Calculated properties

aqueous [Bi(C6H4O2)(H2O)3]⁺ ion, roughly square pyramidal, singlet, ligand bound by 2 phenolic O; ligand, in any protonation state: catecholate by ωB97M-V/SMD//B3LYP-D4 with no outer waters → intrinsic atomic orbital charge on Bi 1.79 e, intrinsic atomic orbital charge on the catecholate ligand -1.20 e, mean intrinsic atomic orbital charge per water ligand 0.14 e, intrinsic atomic orbital charge on the most positive H 0.436 e
gaseous SBr2, name: sulfur dibromide by ωB97M-V//ωB97X-D3(BJ) (remark: not checked against measurements; spin-contaminated) → anion vertical detachment energy 3.66 eV